DFT results

F dopant at the O site of amorphous Ga-Zn-O with cation ratio Ga:Zn = 2:1, O site, first coordination shell in the undefected structure: 3 Ga at 1.86, 1.92, 2.02 Å / DFT (r2SCAN) (remark: a learned potential made the glass; not checked against measurements; one site in one model) / Fermi level, counted upwards from the conduction band minimum, at which the ion takes two electrons and parts into a neutral O vacancy and a distant ion (charge +1) 0.55 eV
amorphous GeSe2 network, reaction Se-Se + HBr → Se-Br + H-Se of one molecule with one Se-Se bond, at one 2.36 Å bond picked as typical, with the attacked Se bonded to 1 Ge and 1 Se, and the leaving Se to 1 Se and 1 Ge at an angle of 101° to the bond / r²SCAN+rVV10 (remark: a learned potential made the glass) / zero-point correction ΔE_ZPE for the intact molecule adjacent to the bond before reaction (vs. isolated molecule and pristine glass) 0.03 eV / ZPE correction to the reaction energy (from the gas-phase molecule and pristine glass) 0.05 eV
a parallel bilayer of GaSe sliding from AbbA BccB to AbbA CaaC stacking, at -4% biaxial strain, sites lettered from the bottom, anions in capitals / rev-vdW-DF2 (remark: the same calculation in r2SCAN+rVV10 missed its lab check; sensitive to the choice of valence shells) / domain wall (DW) width (shear type, Frenkel-Kontorova estimate) 4.81 nm
CaAu2 (Imma) / TASK (remark: not checked against measurements) / ballistic-limit conductance per cross-sectional area, current crossing the (001) plane 0.484 ×10¹⁵ S/m² / ballistic-limit conductance per cross-sectional area, current crossing the (100) plane 0.494 ×10¹⁵ S/m² / ballistic-limit conductance per cross-sectional area, current crossing the (010) plane 0.355 ×10¹⁵ S/m² / ballistic-limit conductance per cross-sectional area, current crossing the (110) plane 0.486 ×10¹⁵ S/m² / ballistic-limit conductance per cross-sectional area, current crossing the (101) plane 0.500 ×10¹⁵ S/m² / ballistic-limit conductance per cross-sectional area, current crossing the (011) plane 0.424 ×10¹⁵ S/m²
rock salt PbSe (Fm-3m, cubic), interstitial Ti, chemical potentials referenced to the elemental phases / r²SCAN+rVV10 with HSE06 band edges (remark: a lower state may be missing; not checked against measurements) / formation energy (E_F = E_g/2) -0.22 eV / stable charge state q at midgap E_F 4 e
wurtzite AlN (P6_3mc, hexagonal), B-Ga pair (B_Al–Ga_Al), charge +1, C1 symmetry, local vibrational mode: the 2nd highest of 2 / HSE06 at r²SCAN's lattice / harmonic frequency 984 cm-1
hexagonal BN, O-H pair (O_N–H_i), at the measured lattice, charge +1, Cs symmetry, local vibrational mode: the only one, mainly a stretch of B-H / hybrid DFT (HSE06) / harmonic frequency calculated in the 96-atom host supercell with one k-point 1592 cm-1
Cu(CF3C(O)CC(CF3)O)(vtms) adsorbed on Al/Cu-terminated η2-CuAl(001) (axes b < c < a), vtms: vinyltrimethylsilane, SiC5H12 / rev-vdW-DF2 / longest intra-adsorbate C-Si bond length 1.91 angstrom / copper–oxygen bond length in the adsorbate 2.10 angstrom / longest intra-adsorbate O-C bond length 1.31 angstrom / longest intra-adsorbate C-F bond length 1.36 angstrom
4H-SiC(11-20), clean before adsorbing 7.5 I nm⁻², lateral cell area of 1.07 nm² / r²SCAN+rVV10 (remark: this method missed its lab check on level shifts) / valence band edge of the top half of the slab, referenced to the vacuum level -5.12 eV / conduction band minimum of the slab's upper half relative to vacuum -3.60 eV
the reaction CH3CH2OH* → CH3CH2O* + H* on Ru(0001) precovered with 0.6 cymene per nm², 1.59 nm² cell, cymene: p-cymene / rev-vdW-DF2 (remark: this method missed its lab check on clean surfaces' barriers) / activation barrier relative to the adsorbed reactant 0.51 eV / activation energy of the reverse reaction from the separately adsorbed products 1.20 eV
α-cristobalite SiO2(101) with 4.9 single silanols per nm², band of the antisymmetric C-H stretch of CH3 bonded to N (the higher in wavenumber of 2 such; 6 modes per cell) at the reacting site after the step La-O-H* + Hf(NMe2)4 → La-O-Hf(NMe2)3* + HNMe2 (earlier: LaCp3 binds at O-H and loses Cp as CpH, then H2O replaces the grafted group's Cp with OH, releasing CpH (twice)), 1.6 nm² cell / r²SCAN+rVV10 (remark: other bonds also changed, which the equation doesn't show; the product may have lower forms) / average length of the bonds undergoing the stretching vibration 1.096 angstrom / axial component of the bond's Cartesian interatomic force constant 28.9 eV/Å²
hydroxyl-covered m-HfO2(-111) with terminal OH at 2.3/nm², bridging OH at 2.3/nm² and H2O at 2.3/nm², surface O atom (bonded to 3 Hf, and to O of the adsorbate; 1.7 Å below the adsorbate-free surface's top heavy atom) beside adsorbed atomic O, θ = 0.76 nm⁻² / r²SCAN+rVV10 / minimum bond distance r_min(O–Hf) 2.23 angstrom / max. O-Hf bond distance 2.28 angstrom / d(O–O) to the adsorbate 1.48 angstrom
F on O's site in amorphous InGaZnO4 of low density (5.24 g/cm³), at an O site originally bonded to Ga at 1.82 Å, Ga at 1.89 Å, Zn at 2.03 Å / DFT (r2SCAN) (remark: a learned potential made the glass; not checked against measurements; one site in one model) / Fermi level, counted upwards from the conduction band minimum, at which the ion takes two electrons and parts into a neutral O vacancy and a distant ion (charge +1) 0.63 eV
amorphous oxide with a metal composition of In:Ga:Zn = 3:1:1, In atom (bonded to 6 O; 3.95 Å from the defect) at interstitial H (charge -1; as H on metal; nearest metals Zn at 1.6 Å, In at 1.9 Å, In at 2.3 Å, Zn at 3.0 Å and Zn at 3.5 Å) / LAK on r²SCAN geometries (remark: such values missed their lab check, which had only other elements; a learned potential made the glass; usually not the lowest form at this charge) / indium-115 quadrupolar coupling C_Q -130 MHz
interstitially incorporated Mo in amorphous As2Se3, ε_F = E_g/2, referenced to the VBM / DFT (r2SCAN) (remark: this method missed its lab check; a learned potential made the glass; no lower charge was tried; the guest binds to a flaw of the glass in some cells) / energetically favoured charge state 0.00 e
Hf0.5Zr0.5O2 in the tetragonal P42/nmc structure with Tb replacing 6.25% of the cations, charge-balanced by vacancies on 1.56% of the O sites, zero pressure, one Hf15Zr15Tb2O63 SQS / DFT (r2SCAN) (remark: not checked against measurements) / mean electronic dielectric constant 4.86